IrCu3 (space group R-3m) was studied in r2SCAN meta-GGA, where its density of states within about 0.2 eV of the Fermi level equals 0.550 states/eV per atom.

Within r2SCAN meta-GGA, the (110) surface of half-Heusler BiPdYb (11.7 Å thick film) (remark: doubtful) is found to have a density of states within about 0.2 eV of the Fermi level of 5.702 states/eV per atom.

The (110) surface of cubic FeVTa$_{2}$ (space group Fm$\bar{3}$m) (6.5 Å thick film) was studied in HSE06 hybrid DFT, where its density of states within about 0.2 eV of the Fermi level equals 0.555 states/eV per atom.

Within vdW-DF-cx, orthorhombic Ir$_{5}$Ta (space group Cmmm) is found to have a density of states within about 0.2 eV of the Fermi level of 0.607 states/eV per atom.

Within HSE06 hybrid DFT, the (100) surface of tetragonal Ni$_{2}$Zr$_{2}$Sc (space group P4/mbm) (14.5 Å thick film) is found to have a density of states within about 0.2 eV of the Fermi level of 0.626 states/eV per atom.

Within BLYP, a (010)-cut slab of Co$_{6}$TaTi$_{5}$ (≈12-Å-thick layer, film plane {110} in the underlying cubic frame) is found to have a density of states within about 0.2 eV of the Fermi level of 1.013 states/eV per atom, a spin polarisation near the Fermi level of 13.39 % and a largest spin moment on one atom of 0.616 μB.

Within HISS, the (11$\bar{2}$0) surface of trigonal Zr$_{2}$S (space group P$\bar{3}$m1) (10.6 Å thick film) is found to have a density of states within about 0.2 eV of the Fermi level of 0.426 states/eV per atom.

orthorhombic PtPd$_{2}$Ge$_{2}$ (space group Cmc2$_{1}$) was studied in r2SCAN meta-GGA, where its density of states within about 0.2 eV of the Fermi level equals 0.326 states/eV per atom.

corundum-type V2O3 (space group R-3c) was studied in BEEF-vdW, where its density of states within about 0.2 eV of the Fermi level equals 0.786 states/eV per atom, its spin polarisation near the Fermi level equals 96.40 % and its largest spin moment on one atom equals 1.887 μB. Experiment gives it an ordered moment of 1.2 μB (for V).

Within r2SCAN+SOC, orthorhombic Cu$_{2}$SiTe$_{3}$ (space group Imm2) is found to have a density of states within about 0.2 eV of the Fermi level of 0.112 states/eV per atom.

The (111) surface of cubic Pt$_{3}$Rh (space group Pm$\bar{3}$m) (9.0 Å thick film) was studied in DFT-LDA (remark: doubtful), where its density of states within about 0.2 eV of the Fermi level equals 2.042 states/eV per atom.

The (001) surface of orthorhombic NiNbAs (space group Pnma) (14.4 Å thick film) was studied in HSE06 hybrid DFT, where its density of states within about 0.2 eV of the Fermi level equals 0.349 states/eV per atom.

A (110)-cut slab of ZnAuPd$_{2}$ (approx. thickness 9 Å, Cu instead of the outermost Au) was studied in r2SCAN meta-GGA, where its density of states within about 0.2 eV of the Fermi level equals 0.247 states/eV per atom.

Within BEEF-vdW, rhombohedral Y$_{3}$MgN (space group R$\bar{3}$c) is found to have a density of states within about 0.2 eV of the Fermi level of 0.899 states/eV per atom.

Within HSE12s, an ultrathin sheet of h-ditungsten trinitride (3 monolayers) is found to have a density of states within about 0.2 eV of the Fermi level of 0.287 states/eV per atom.

The (11$\bar{2}$0) surface of trigonal Nb$_{2}$Ta$_{2}$CN$_{3}$ (space group P$\bar{3}$m1) (6.1 Å thick film) was studied in r2SCAN meta-GGA, where its density of states within about 0.2 eV of the Fermi level equals 0.528 states/eV per atom.

Within r2SCAN meta-GGA, the (111) surface of Ni3Sb (space group Pm-3m) (6.4 Å film) (remark: doubtful: the average over energy may be far from the value at the Fermi level itself, and can even change the other way) is found to have a density of states within about 0.2 eV of the Fermi level of 0.778 states/eV per atom.

Within DFT (PBEsol), the (010) surface of orthorhombic SnSi$_{3}$CGe$_{3}$ (space group Amm2) (8.2 Å thick film) is found to have a density of states within about 0.2 eV of the Fermi level of 0.383 states/eV per atom.

Within HSEsol, the (010) surface of monoclinic Nb$_{3}$Ti$_{2}$N$_{5}$ (space group C2/m) (6.5 Å thick film) is found to have a density of states within about 0.2 eV of the Fermi level of 0.330 states/eV per atom.

hexagonal Nb$_{4}$InC$_{2}$Bi (space group P$\bar{6}$m2) was studied in DFT-LDA, where its density of states within about 0.2 eV of the Fermi level equals 0.484 states/eV per atom.

Within HSE06 hybrid DFT, the (001) surface of monoclinic Co$_{2}$Sc$_{5}$ (space group C2/c) (15.8 Å thick film) is found to have a density of states within about 0.2 eV of the Fermi level of 0.726 states/eV per atom.

Within rev-vdW-DF2, orthorhombic IrMg$_{2}$Ca (space group Cmcm) is found to have a density of states within about 0.2 eV of the Fermi level of 0.430 states/eV per atom.

The (101) surface of tetragonal Ir$_{3}$Hf$_{2}$Mg (space group P4/mmm) (9.0 Å thick film) was studied in HSE06 hybrid DFT, where its density of states within about 0.2 eV of the Fermi level equals 0.291 states/eV per atom.

The (101) surface of HfSb2 (space group I4/mcm) (11.3 Å film) was studied in optB88-vdW, where its density of states within about 0.2 eV of the Fermi level equals 0.416 states/eV per atom.

hexagonal WTaC$_{2}$ (space group P$\bar{6}$m2) was studied in HSE06 hybrid DFT, where its density of states within about 0.2 eV of the Fermi level equals 0.348 states/eV per atom.

Within DFT (PBEsol), the (001) surface of orthorhombic ZnTi$_{2}$O (space group Cmcm) (10.3 Å thick film) is found to have a density of states within about 0.2 eV of the Fermi level of 0.651 states/eV per atom.

Within MS-PBEl, the (101) surface of tetragonal RhBa$_{2}$ (space group P4$_{2}$/mnm) (7.7 Å thick film) is found to have a density of states within about 0.2 eV of the Fermi level of 0.913 states/eV per atom.

The (100) surface of TaCo2Al5 (space group I4/mmm) (7.8 Å film) was studied in r2SCAN meta-GGA, where its density of states within about 0.2 eV of the Fermi level equals 0.738 states/eV per atom.

tetragonal CuMgBa (space group P4/nmm) was studied in DFT (PBEsol), where its density of states within about 0.2 eV of the Fermi level equals 0.750 states/eV per atom, its shear modulus (Hill average) equals 11.38 GPa, its Young's modulus (Hill average) equals 28.44 GPa, its elastic constant C11 equals 42.47 GPa, its elastic constant C12 equals 14.68 GPa and its elastic constant C13 equals 13.96 GPa.

Within DFT (PBEsol), the (110) surface of L21 SnNiRh$_{2}$ (4.3 Å thick film) is found to have a density of states within about 0.2 eV of the Fermi level of 1.334 states/eV per atom, a spin polarisation near the Fermi level of -44.58 % and a largest spin moment on one atom of 0.834 μB.

The (100) surface of tetragonal ZrLaSi (space group P4/nmm) (6.4 Å thick film) was studied in DFT (PBEsol), where its density of states within about 0.2 eV of the Fermi level equals 1.399 states/eV per atom.

Within DFT (PBEsol), the (010) surface of orthorhombic BiMnO$_{4}$ (space group Cmmm) (13.5 Å thick film) is found to have a density of states within about 0.2 eV of the Fermi level of 0.300 states/eV per atom, a spin polarisation near the Fermi level of 27.20 % and a largest spin moment on one atom of 2.690 μB.